Formula  Symmetry  System  Method  Result
CsCl-type AgCd  -  biaxially strained by +2.25% in the (001) plane, cell otherwise fixed  DFT (r2SCAN)  minimum optical phonon frequency ω_min at the Γ point (imaginary modes negative) 113.0 cm⁻¹
hexagonal Mg4ScAlO7  P63/mmc, no. 194  -  SevenNet-0 (machine-learned potential)  minimum optical phonon frequency ω_min at the Γ point (imaginary modes negative) 37.46 cm⁻¹
TiWMo2Si2Ge6  Imm2  -  MACE-MPA-0 (machine-learned potential)  minimum optical phonon frequency ω_min at the Γ point (imaginary modes negative) 106.5 cm⁻¹
hexagonal SrHSeBr  P63mc, no. 186  -  N12  minimum optical phonon frequency ω_min at the Γ point (imaginary modes negative) 42.66 cm⁻¹; relative permittivity εr (electronic contribution, averaged over directions) 3.400; mean long-wavelength refractive index 1.844; ne − no -0.075